compound; space group; system; method; average DOS within approximately ±0.2 eV of the Fermi level [states/eV per atom]
BaAl2Ge2; I4/mmm; -; DFT (LDA); 0.220
Ta4NbW5(101) surface; P4/mmm; t_film = 9.4 Å; DFT (r2SCAN); 0.770
Ru2IrSi3(110) surface; P4/mmm; t_film = 10.4 Å; DFT (PBEsol); 0.292
TiCuB(001) surface; Cmcm; t_film = 6.0 Å; DFT (LDA); 0.680